Computed values

CsVO₃ (cesium vanadium oxide) (space group Pbcm, No. 57); r²SCAN+rVV10; heat of formation: -2.6 eV per atom
Ti₂Mo₂SnC₃ (titanium molybdenum tin carbide) (space group P3m1, No. 156); PBEsol, at 300 K with vibrations; vibrationally corrected PBEsol equilibrium volume at 300 K: 12.12 Å³ per atom
RbAlTe₂ (rubidium aluminum telluride) (space group I4̄m2, No. 119); r²SCAN+rVV10; V/N: 34 Å³ per atom
LiTl₂GaF₆ (lithium thallium gallium fluoride) (space group Fm3̄m, No. 225); r2SCAN; static dielectric constant κ: 23